Simulation summary

Formula  Symmetry  Theory  Volume per atom [Å3/atom]
tetragonal LiYS2  I4_1/amd, no. 141  r2SCAN meta-GGA  20.6